| Formula | Case | Functional | Remark | Result |
|---|---|---|---|---|
| F at a subsurface interstitial site of the Al/Ir-terminated IrAl(110) surface | 3 F adatoms per cell (5.9 nm⁻²), the most weakly bound one moved to its preferred site between 2.15 and 4.3 Å deep while the rest remain adsorbed | r2SCAN+rVV10 on rescaled rev-vdW-DF2 geometries | the same calculation in rev-vdW-DF2 missed its lab check on pure metals; a whole plane shifted sideways, so it may depend on the slab's size; metastable, as a structure with a displaced host atom lies over 1 eV lower | energy relative to the F adatom 5.55 eV |
| Si–Si bond cleavage in the silicon cluster model Si(OH)3-Si(OH)3 by OH⁻ in aqueous solution | extra explicit waters: 3, etchant: 1 M, mechanism: associative | B3LYP-D4/C-PCM | this method missed its lab check; B3LYP-D4 and ωB97M-V disagree, so the saddle may be misplaced | free energy difference at 25 °C between the two points that fix the ωB97M-V barrier (upper minus lower) 77.7 kJ/mol |
| Ta(110) with 3.3×10¹⁴ Br/cm² on its terrace | etch step *TaBr2 + *Br → TaBr3(g) (the Ta is an adatom, and takes Br from the terrace), 1.23 nm² surface cell | RPBE//r2SCAN+rVV10 | not checked against measurements; other bonds change too | energy of reaction to the adsorbed products, desorption energy not included 0.87 eV |
| the aqueous cleavage of the Hf-N bond of HfF3-NHHf(OH)3 (a cluster model of the oxidised surface of a nitride of Hf) by HF2⁻ | 3 further explicit waters, etchant at 1 mol/L, a path on which the metal first binds the new group | ωB97M-V/SMD//B3LYP-D4 | this method missed its lab check; the change with temperature is unreliable; the metal has fewer neighbors than in many solids, so may react far more easily than its film; the metal may hold too few waters; ωB97M-V's barriers on metals are below measured ones; forms with a further bridge, which can be much lower, were left out | Gibbs energy of activation at 80 °C taken as the largest increase from the reactants or any preceding minimum 66.2 kJ/mol; log10 of the reaction rate per bond in 1/s from the Eyring equation at 80 °C with 1 M etchant 3.1 |